DFT results

Formula & Symmetry & System & Method & Remark & Result & measured \\
\hline
In2Al2PAs3 & Cmm2 & -1.5% biaxial strain in the (001) plane & DFT-PBEsol & - & computed minimum vertical band gap 0.837 eV & - \\
Ge5SSe3Te & No. 160 & at 2 GPa & DFT-PBEsol & - & computed minimum vertical band gap 0.217 eV & - \\
C4Te6 & No. 14 & - & rVV10 & - & computed minimum vertical band gap 0.418 eV & - \\
Mg4ZnTe5 & R-3m & - & DFT-HSE06 & - & computed minimum vertical band gap 0.905 eV & - \\
RbAg2AuS2 & C2/c & - & DFT-HSE06 & - & computed minimum vertical band gap 2.615 eV & - \\
Ti2RuNiBi2 & No. 122 & biaxially strained by +0.8% in the (001) plane & DFT-HSE06 & - & computed minimum vertical band gap 0.828 eV; orientationally averaged effective hole mass (harmonic average) 0.575 m0; total energy per atom referenced to zero strain 1.737 meV per atom; average in-plane stress (tensile positive) 1.811 GPa & - \\
Mg6SSeTe4 & No. 156 & shear strain of +3.38% between the [0001] and [11-20] directions & PBEsol+D3 & - & computed minimum vertical band gap 1.837 eV & - \\
Y2ScAlO6 & R-3 & +1.6% uniaxial strain along [0001] & DFT-PBEsol & - & computed minimum vertical band gap 4.524 eV & - \\
AgPbSeF & No. 129 & biaxially strained by -2% in the (001) plane & DFT-r2SCAN & - & computed minimum vertical band gap 1.932 eV & - \\
antiperovskite Ca3SnO & - & biaxially strained by +0.75% in the (110) plane & DFT-HSE06 & - & computed minimum vertical band gap 0.439 eV; total energy per atom referenced to zero strain 0.915 meV per atom; average in-plane stress (tensile positive) 1.069 GPa & - \\
Pb2BiTaO6 & No. 12 & biaxially strained by -2% in the (100) plane & HSE06@PBE & - & computed minimum vertical band gap 3.207 eV & - \\
ScSiTe3 & P-31m & - & DD-PBE0 & - & computed minimum vertical band gap 1.478 eV & - \\
In4SnSe8 & No. 160 & - & DFT-r2SCAN & doubtful: the gap is so narrow that the bands may be crossed or inverted & computed minimum vertical band gap 0.177 eV & - \\
MgCdZn2S4 & No. 160 & biaxially strained by +0.75% in the (0001) plane & DFT-PBEsol & - & computed minimum vertical band gap 1.588 eV & - \\
CsYHgSe3 & No. 63 & uniaxial strain ε = -0.75% along [010] & evGW0@r2SCAN & - & computed minimum vertical band gap 2.740 eV & unstrained CsYHgSe3 (orthorhombic, Cmcm): band gap 2.54 eV (single crystal, (001) face, measured on (001) crystal face) \\
FrNa2LiCu2P2 & No. 12 & at 3 GPa & DFT-HSE06 & - & computed minimum vertical band gap 1.058 eV; median energy of optical transitions 3.893 eV & - \\